First-principles data

Q: What does r2SCAN meta-GGA give for La3Fe2Cu2Si4 in Immm?
A: The magnetization M is 0.00 μ_B/atom.

Q: What does r2SCAN meta-GGA give for ThMn12-type YFe12 in I4/mmm?
A: The magnetization M is 2.34 μ_B/atom.

Task: estimate the r2SCAN+U result for rhombohedral Ce3NpO8 in R-3m.
Answer: magnetization M 0.25 μ_B/atom

Q: What does r2SCAN meta-GGA give for EuMgH4 in Cmc21?
A: The magnetization M is 1.17 μ_B/atom.

Q: What does r2SCAN meta-GGA give for tetragonal Ni6GaSi in P4/mmm?
A: The magnetization M is 0.16 μ_B/atom.

Q: What does r2SCAN meta-GGA give for orthorhombic Mn2Pd5Pt in Pbam?
A: The magnetization M is 1.23 μ_B/atom.

Task: estimate the r2SCAN meta-GGA result for rhombohedral Y2TiCo16 in R3m.
Answer: magnetization M 1.33 μ_B/atom

Task: estimate the r2SCAN meta-GGA result for monoclinic CrRuRh4 in C2/m.
Answer: magnetization M 0.18 μ_B/atom

Q: What does r2SCAN meta-GGA give for trigonal Li3AmSb2 in P-3m1?
A: The magnetization M is 0.00 μ_B/atom.

Task: estimate the r2SCAN+U+rVV10 result for monoclinic Fe2SbI8 in Cm.
Answer: magnetization M 0.00 μ_B/atom

Q: What does r2SCAN meta-GGA give for Rb2Pt3NpO12 in R-3m?
A: The magnetization M is 0.17 μ_B/atom.

Task: estimate the r2SCAN+rVV10 result for monoclinic Na3Ce2YSe6 in C2/m.
Answer: magnetization M 0.00 μ_B/atom

Q: What does r2SCAN meta-GGA give for rhombohedral Cs2U3RuO12 in R-3m?
A: The magnetization M is 0.00 μ_B/atom.

Q: What does r2SCAN meta-GGA give for hexagonal Co3Ru in P6_3/mmc?
A: The magnetization M is 1.63 μ_B/atom.

Q: What does r2SCAN+U give for tetragonal Cs3VOF5 in I4mm?
A: The magnetization M is 0.10 μ_B/atom.

Task: estimate the r2SCAN meta-GGA result for tetragonal Y5RhIr4 in P4/mmm.
Answer: magnetization M 0.00 μ_B/atom